Simulation summary

V7Al [#65]; DFT (r2SCAN); imaginary part of the dielectric constant due to interband transitions at 3 eV 25; imaginary part of the dielectric constant due to interband transitions at 5 eV 8.0
γ-Cu9In4; DFT (r2SCAN); shear modulus G 54.5 GPa; modulus of elasticity 142 GPa; Poisson's ratio (μ) 0.30; crystallographic density Dx 9.11 g/cm3; K 121 GPa; universal elastic anisotropy index 0.00
C10H20I2N2O2Si2 [P21/c]; r2SCAN+rVV10 shifted to the HSE06 gap; long-wavelength refractive index 1.74; ion-clamped dielectric constant 3.03; real part of the complex refractive index at 589 nm 1.77; long-wavelength Δn 0.119; birefringence Δn at 589 nm 0.133; Abbe number Vd 32
Sc5GaSb2 [#140]; DFT (r2SCAN); saturation magnetization 0.27 T; electron spin polarisation at εF 18 %
FePd9Au2 [P4/mmm]; hybrid DFT (HSE06); calculated Eg 0.00 eV
ZnTiSiO5 [Cc]; DFT (r2SCAN); nearest-neighbour bond length d(Si–O) 1.62 Å; nearest-neighbour bond length d(Ti–O) 1.81 Å; nearest-neighbour bond length d(Zn–O) 1.93 Å
Fe2V4O13 [P21/c]; r2SCAN+U; magnetization M 0.00 μB/atom
TlPbUCl6 [#163]; r2SCAN+U; effective mass of electrons 2.30 mₑ
VRuRh4 [Cmmm]; DFT (r2SCAN); imaginary part of the dielectric constant due to interband transitions at 0.5 eV 154; imaginary part of the dielectric constant due to interband transitions at 0.75 eV 105; imaginary part of the dielectric constant due to interband transitions at 1 eV 92; imaginary part of the dielectric constant due to interband transitions at 1.25 eV 90; imaginary part of the dielectric constant due to interband transitions at 1.5 eV 72; imaginary part of the dielectric constant due to interband transitions at 2 eV 43
NaNi(CO3)2 [#148]; r2SCAN+U; average atomic basin volume of sodium from Bader analysis 8.1 Å^3; average atomic basin volume of nickel from Bader analysis 8.3 Å^3; average atomic basin volume of carbon from Bader analysis 3.0 Å^3; average atomic basin volume of oxygen from Bader analysis 13.4 Å^3
K3P6N11 [P4132]; DFT (r2SCAN); band gap Eg neglecting spin-orbit coupling (r2SCAN) 4.57 eV
VIrP [Pnma]; DFT (r2SCAN); valence-band separation Ev1 − Ev2 within the VBM spin channel 0.03 eV
Fr2LiMnH6 [P-3m1]; DFT (r2SCAN); magnetization M 0.00 μB/atom
C18H9Cl2F3N4O [#4]; r2SCAN+rVV10; mean net atomic charge of C from Bader analysis 0.35 e; mean net atomic charge of H from Bader analysis 0.15 e; mean net atomic charge of O from Bader analysis -1.20 e; mean net atomic charge of N from Bader analysis -1.03 e; mean net atomic charge of Cl from Bader analysis -0.18 e; mean net atomic charge of F from Bader analysis -0.68 e
Y6PtTe5 [#12]; r2SCAN+rVV10; density of states at the Fermi energy including spin-orbit interaction 0.22 per eV per atom
Sr3SnH2 [#63]; r2SCAN+rVV10; formation energy -0.72 eV atom⁻¹